Computed values

Q: What does DD-RSH-CAM give for interstitial P in α-molybdenum ditelluride?
A: The P–Mo nearest-neighbour bond length for charge +1 is 2.29 angstrom and the P–Mo nearest-neighbour bond length for charge 0 is 2.30 angstrom.